Task: estimate the r2SCAN result for Zr$_{2}$CTe [R3m, no. 160].
Answer: mean interband ε2 from 800 to 2500 nm 26

Task: estimate the r2SCAN result for ZrNbGe [Pnma].
Answer: mean interband ε2 from 800 to 2500 nm 39

Task: estimate the r2SCAN result for RuAl$_{6}$ [Cmcm, no. 63].
Answer: mean interband ε2 from 800 to 2500 nm 39

Task: estimate the r2SCAN result for Ti$_{2}$Ni$_{2}$Pt [P4/mbm, no. 127].
Answer: mean interband ε2 from 800 to 2500 nm 41

Task: estimate the r2SCAN result for NbAuGa$_{2}$ [P4/mmm, no. 123].
Answer: mean interband ε2 from 800 to 2500 nm 17

Q: What does r2SCAN give for La$_{2}$Pt$_{3}$AgSn$_{4}$ [P$\bar{4}$m2, no. 115]?
A: The mean interband ε2 from 800 to 2500 nm is 24.

Q: What does r2SCAN give for Ti2AuSn [I4/mmm]?
A: The mean interband ε2 from 800 to 2500 nm is 22.

Task: estimate the r2SCAN result for CaAl$_{2}$ [Imma, no. 74].
Answer: mean interband ε2 from 800 to 2500 nm 28

Task: estimate the r2SCAN result for Cu4Au3Al [Immm].
Answer: mean interband ε2 from 800 to 2500 nm 55

Task: estimate the r2SCAN result for Ba2In3GaAl4 [P-4m2].
Answer: mean interband ε2 from 800 to 2500 nm 24

Q: What does r2SCAN give for BaSn$_{3}$ [P6$_{3}$/mmc, no. 194]?
A: The mean interband ε2 from 800 to 2500 nm is 17.

Task: estimate the r2SCAN result for Cu$_{3}$Au$_{8}$Zn$_{2}$ [Cmmm, no. 65].
Answer: mean interband ε2 from 800 to 2500 nm 40